- PtAcI, neutral platinum vacancy in a sheet, 24-atom supercell: HISS conduction band minimum below the vacuum level 4.3 eV
- ScFrSe2 in P6_3/mmc, #194, (11-20) facet, slab thickness = 8.0 Å: r2SCAN conduction band minimum below the vacuum level 2.1 eV
- marshite (copper(I) iodide), (110) facet, slab thickness = 12.6 Å: rVV10 conduction band minimum below the vacuum level 3.4 eV; vs measured: CuI (F-43m): electron affinity = 3 eV
- ZnCdMg2O4 in I-42m, #121, (100) facet, slab thickness = 11.8 Å: r2SCAN+D3(BJ)-ATM conduction band minimum below the vacuum level 5.9 eV
- MgInVCl6 in P312, (11-20) surface, 12.6 Å film: N12-SX (remark: doubtful: this k-mesh is coarse for a metal) conduction band minimum below the vacuum level 4.7 eV
- ZnMg2S2Se in Cmc2_1, #36, (100) facet, slab thickness = 6.0 Å: PBEsol conduction band minimum below the vacuum level 3.0 eV
- CoMnO4 in Imma, #74, (110) facet, slab thickness = 6.0 Å: HISS (remark: doubtful: this k-mesh is coarse for a metal) conduction band minimum below the vacuum level 5.6 eV
- Cd3ZnS3Se in Cm, (010) surface, 10.2 Å film: HSE06 conduction band minimum below the vacuum level 3.8 eV